First-principles data

At the DFT-LDA level, hexagonal Pd2Si (+0.75% axial strain in the [11-20] direction) shows a density of electronic states g(E) within roughly 0.2 eV on either side of the Fermi level of 0.199 states/eV per atom, an E(ε) − E(0) of 0.245 meV per atom and an axial stress under uniaxial loading (tensile positive) of 0.801 GPa.
At the r2SCAN meta-GGA level, BaSiO3 (space group P212121) (-1.2% biaxial strain in the (100) plane) shows an average volume per atom of 15.8 Å^3/atom.
According to r²SCAN+rVV10, Sn2SiSSe5 (space group P3m1, trigonal) (in the unit cell of Sn2GeSSe5) has a G_VRH of 19.42 GPa, a Hill-averaged Young's modulus of 48.29 GPa, an elastic modulus C11 of 108.1 GPa, an elastic modulus C12 of 35.65 GPa and an elastic modulus C13 of 10.57 GPa.
According to DD-r²SCANH, double perovskite Ba2InNbO6 has a calculated lowest direct band-gap energy E_dir of 5.928 eV.
According to vdW-DF3-opt1, HgSe2 (space group Fm-3m, cubic) has a calculated band gap of 0.00 eV.
According to DFT (PBEsol), ScAsS4 (space group I-4, tetragonal) has a calculated band gap of 0.94 eV.
According to vdW-DF-cx, ZrPtS3Se (space group Pm) (remark: doubtful: it includes the strain energy of another functional's geometry) has a heat of formation of -1.10 eV per atom.
According to HSE06+D3, Ba2SOCl2 (space group C2, monoclinic) (remark: doubtful) has a directionally averaged hole effective mass (harmonic mean) of 2.886 m0.
According to MS2, La2AlInO6 (space group R-3) (remark: doubtful: it includes the strain energy of another functional's geometry) has a heat of formation of -3.09 eV per atom.
At the rev-vdW-DF2 level, AuGaSe2 (space group R-3m) shows a min. optical phonon freq. at Γ (imag. as negative) of 42.42 1/cm.
According to HISS, TaVW6S12Se4 (space group Imm2, orthorhombic) has a maximum local spin moment of 1.806 μ_B.
According to DFT (PBEsol), Hf2Zr2Pt3Au (space group P1, triclinic) has a heat of formation of -0.79 eV per atom.